Simulation summary

interstitial O in amorphous InGaZnO4, charge 0, as a peroxide ion, with O bonded to Ga at 1.96 Å, Zn at 2.07 Å, In at 2.38 Å, and O bonded to Ga at 2.05 Å, Ga at 2.12 Å, In at 2.38 Å / r²SCAN (remark: a learned potential made the glass) / d(O–O): 1.476 angstrom / largest harmonic vibrational wavenumber with only the defect atoms free to move: 867 cm-1 / mean Bader atomic charge Q_B of the specified O atoms: -0.72 e
a-SiO2 with an OH site density of 4.1 sites/nm², Mo(CO)6 adsorbed on a full inhibitor layer of benzotriazole (bound by benzotriazole + OH* → C6H4N3* + H2O; 2.1 per nm²), 1.45 nm² supercell / transition-state theory on rev-vdW-DF2//r²SCAN+rVV10 (remark: not checked against measurements; one patch of a glass that a learned potential made; the slab has a lower form; with estimated vibrations) / Arrhenius E_des for intact molecular desorption at 250 °C: 0.47 eV / log10 of the molecular desorption rate constant in s⁻¹ at 150 °C: 10.8 / log10 of the molecular desorption rate constant in s⁻¹ at 250 °C: 11.9 / log10 of the molecular desorption rate constant in s⁻¹ at 350 °C: 12.6